Computed values

At the r²SCAN+rVV10 level, Al10As4S9 (R3) shows a shear modulus μ of 30 GPa and an E of 74 GPa.

At the r²SCAN level, IrPtSi (P4/nmm) shows a ρ_calc of 15.32 g/cc, an energy above the lowest-energy combination of other phases of -64 meV/atom, a cohesive energy of the solid of 6.56 eV atom⁻¹ and a N(E_F) of 0.30 per eV per atom.

According to r²SCAN, KP3 (P1) has a cell volume per atom of 29 A^3/atom.

According to r²SCANh, C3Ca7F8N6 (C2/m) has a low-frequency dielectric constant of 8.

At the r²SCAN level, GeNiO3 (R-3) shows a highest magnetic moment on any atom of 1.65 μB, a saturation magnetic polarisation J_s of 0.00 T and an energy of the lowest non-ferromagnetic order relative to the ferromagnetic state of -4 meV per magnetic atom.

At the r²SCANh level, F3NaOTi (Ama2) shows a calculated electronic band gap of 5.0 eV.

At the r²SCAN level, BIrNa3 (P4/nmm) shows a shear modulus μ of 17 GPa and an E of 40 GPa.

According to r²SCAN, LiO4Ti3 (C2/m) has a cell volume per atom of 9 A^3/atom.